DFT results

1. V2CN [P4/mmm, no. 123], (110) facet, 10.3 Å thick layer: PBE average DOS within approximately ±0.2 eV of the Fermi level 0.712 states/eV per atom
2. hexagonal Na3Sb [P63/mmc, no. 194], substitutional Zn on the Na site (11-fold site), substitution level 1/18: PBEsol mean dopant-site bond length (CN = 11) 3.352 Å, atomic volume change ΔΩ/Ω_0 -0.921 %